Simulation summary

With PBEsol, we obtain for V_Au^0 (next to 2 O) in AuO (space group C2/c, No. 15) (32-atom supercell) a DOS within ~0.4 eV of E_F of 0.190 states/eV per atom.
With HSE03, we obtain for the Ca3Mg2Al7(100) surface (space group C2/m, No. 12) (d_slab = 13.8 Å) a calculated E_g of 0.00 eV.